Calculated properties

IrMn (P4/mmm), sheared by +3.6% between the [110] and [001] axes / rVV10 / DOS within ~0.4 eV of EF: 1.047 states/eV per atom / ΔE vs. the undeformed cell: 10.94 meV/atom / shear stress: 7.209 GPa
Fe2CoNiB4 (Pm), ordered variant in Pm / TM / DOS within ~0.4 eV of EF: 0.441 states/eV per atom / spin polarization P close to the Fermi level: -3.70 % / largest local magnetic moment (spin contribution): 1.080 μB
NbV7B8 (C2), +1% biaxial strain parallel to (001) / DFT-r2SCAN / DOS within ~0.4 eV of EF: 0.349 states/eV per atom / ΔE vs. the undeformed cell: 4.101 meV/atom / mean biaxial stress (tension positive): 6.854 GPa
In2Sc3Ga2P7 (I4mm) / rMS-RPBEl / DOS within ~0.4 eV of EF: 0.323 states/eV per atom